Computed values

| compound | space group | system | theory | work function [eV] |
|---|---|---|---|---|
| AgCoSbTe$_{3}$ | P2$_{1}$, #4 | (101)-oriented surface, no spin | r²SCAN+rVV10 | 4.53 |
| Ta$_{7}$N$_{9}$ | Immm, #71 | (001)-oriented surface | r2SCAN | 3.10 |
| CrTi$_{2}$N$_{3}$ | P4/nmm, #129 | (111)-oriented surface | r2SCAN | 3.24 |
| LiTa$_{3}$Ru$_{4}$ | I4/mmm, #139 | (112)-oriented surface | r2SCAN | 3.98 |
| W$_{3}$C$_{2}$O$_{2}$ | R$\bar{3}$m, #166 | (11$\bar{2}$0)-oriented surface | r2SCAN | 4.88 |
| NaY$_{14}$Ga$_{3}$S$_{12}$ | Cm, #8 | (010)-oriented surface | r2SCAN | 2.89 |
| Ni$_{11}$Ge$_{3}$Se$_{2}$ | I4/mmm, #139 | (001)-oriented surface | r²SCAN+rVV10 | 4.77 |
| OsPt$_{2}$ | Immm, #71 | (051)-oriented surface | r2SCAN | 5.54 |
| Ta$_{3}$Hg$_{2}$C$_{2}$ | R$\bar{3}$m, #166 | (0001)-oriented surface | PBEsol | 4.63 |
| Ba$_{2}$RhH$_{6}$ | Fm$\bar{3}$m, #225 | (110)-oriented surface | r2SCAN | 2.25 |
| Y$_{3}$Cd$_{2}$Ga$_{4}$Ge$_{2}$ | P$\bar{3}$m1, #164 | (01$\bar{1}$3)-oriented surface | r2SCAN | 4.16 |
| Sc$_{2}$Fe$_{3}$Co | Cmcm, #63 | (010)-oriented surface | r2SCAN | 3.36 |
| LiFeIr2 | Fm-3m | (311) surface | r2SCAN | 4.26 |
| FeIr$_{2}$ | Immm, #71 | (001)-oriented surface | r2SCAN | 4.28 |
| Hf2ZrAlN | Cmcm | (023) surface | r2SCAN | 3.92 |
| La$_{3}$InTe$_{2}$ | Cmcm, #63 | (111)-oriented surface | r²SCAN+rVV10 | 3.08 |
| TiTaAl$_{2}$ | Pmmn, #59 | (121)-oriented surface | r2SCAN | 4.28 |
| MgPtGa$_{2}$ | Cmcm, #63 | (112)-oriented surface | r2SCAN | 4.23 |
| TiAuAl$_{2}$ | P4/mmm, #123 | (101)-oriented surface | r2SCAN | 4.27 |
| Mg$_{4}$TiPd$_{5}$ | Cmmm, #65 | (151)-oriented surface | r2SCAN | 4.16 |
| Zr6CuAu2 | Fmmm | (010) surface | PBEsol | 4.00 |
| pyrite-type IrSe$_{2}$ | - | (100)-oriented surface | r2SCAN | 4.96 |
| Ca$_{4}$Ir$_{7}$As$_{6}$ | Im$\bar{3}$m, #229 | (211)-oriented surface | r2SCAN | 3.47 |
| KSc$_{2}$Os | P4/nmm, #129 | (001)-oriented surface | r2SCAN | 2.01 |